DFT results

We ran GGA-PBEsol on Ba1 Ca1 Hf2 O6 (P4/mmm) and found that its formation energy is -3.33 eV per atom.
We ran GGA-PBE on Cu2 Ga1 O4 Sc1 (P3̄m1) and found that its formation energy is -1.82 eV per atom.
We ran r²SCAN on Al2 As5 Ga3 (R3m) and found that its formation energy is -0.53 eV per atom.
When Co3 Pd1 (R3̄m) is calculated with LDA (remark: doubtful: it includes the strain energy of another functional's geometry), the formation energy is 0.12 eV per atom.
We ran GGA-PBEsol on Hf1 O6 Sr2 Zr1 (P4/mmm) and found that its formation energy is -3.42 eV per atom.
We ran LDA on P4 Tl1 Y3 (Pm3̄m) and found that its formation energy is -1.15 eV per atom.
When La1 Te3 Y1 (P3m1) is calculated with LDA, the formation energy is -1.36 eV per atom.
When 1T'-TaTe₂ (C2/m) is calculated with PET-OMAD-S (machine-learned potential) (remark: doubtful: it includes the strain energy of another functional's geometry), the formation energy is -0.37 eV per atom.
When Hf1 Nb1 O8 Ti2 (Cmm2) is calculated with GGA-PBE, the formation energy is -2.99 eV per atom.
When Ga1 Se1 Te1 Tl1 (P3m1) is calculated with LDA (remark: doubtful: it includes the strain energy of another functional's geometry), the formation energy is -0.21 eV per atom.
We ran GGA-PBEsol on Sr3Zr3In2C2 (P-4m2) and found that its formation energy is -0.07 eV per atom.
We ran r²SCAN on Fe1 O6 Sc2 Ti1 (Amm2) and found that its formation energy is -3.07 eV per atom.
When MgFe2O4 (Fd-3m) is measured, the formation enthalpy is -1440 kJ/mol (magnesioferrite, 298 K). We ran GGA-PBEsol on magnesioferrite (MgFe₂O₄) (remark: not the ground state) and found that its formation energy is -1.62 eV per atom.
We ran LDA on In4Ga2P3As3 (Cm) and found that its formation energy is -0.24 eV per atom.
When Si4 V1 W1 (I4₁/amd) is calculated with GGA-PBE (remark: doubtful: it includes the strain energy of another functional's geometry), the formation energy is -0.35 eV per atom.
We ran r²SCAN on Ca2FeNbO6 (P4/mmm) (remark: doubtful: it includes the strain energy of another functional's geometry) and found that its formation energy is -2.67 eV per atom.
When O8 Ru3 (Cmmm) is calculated with GGA-PBE, the formation energy is -0.76 eV per atom.
We ran GGA-PBEsol on Hf1 Se4 Zr1 (Cmmm) and found that its formation energy is -1.18 eV per atom.
When Al4 S1 Se1 Te2 (Cm) is calculated with PBE+D3(BJ), the formation energy is -0.51 eV per atom.
We ran LDA on Mo2 O11 V2 (R3̄m) (remark: doubtful: it includes the strain energy of another functional's geometry) and found that its formation energy is -2.19 eV per atom.
We ran r²SCAN on Ge1 O4 Zr1 (P4̄m2) (remark: doubtful: it includes the strain energy of another functional's geometry) and found that its formation energy is -2.50 eV per atom.
When Sc1 Y1 (R3̄m) is calculated with GGA-PBEsol, the formation energy is 0.07 eV per atom.
We ran MACE-MPA-0 (machine-learned potential) on MgCdZnSe3 (P3m1) and found that its formation energy is -0.85 eV per atom.
We ran PET-OMat-S (machine-learned potential) on C4 Nb1 Zr3 (Pm3̄m) and found that its formation energy is -0.83 eV per atom.
When InGaAlAs3 (P3m1) is calculated with AM05, the formation energy is -0.31 eV per atom.
When C2 Fe7 Tm3 (P6₃/mmc) is calculated with GGA-PBE, the formation energy is -0.16 eV per atom.
We ran optB88-vdW on Pb3Ge7 (Cm) and found that its formation energy is 0.15 eV per atom.
We ran GGA-PBE on Mg2Hg2S3Se (R3m) and found that its formation energy is -0.75 eV per atom.
When ZrSiC2 (R3m) is calculated with PET-MAD-S 1.6+D3(BJ) (machine-learned potential), the formation energy is -0.05 eV per atom.
We ran PET-OMat-S (machine-learned potential) on Co1 Cu1 (Pmm2) and found that its formation energy is 0.14 eV per atom.
We ran GGA-PBEsol on Mn2SiMoO7 (Cm) and found that its formation energy is -2.03 eV per atom.
We ran RPBE on Nb1 Si6 V2 (C222) (remark: doubtful: it includes the strain energy of another functional's geometry) and found that its formation energy is -0.45 eV per atom.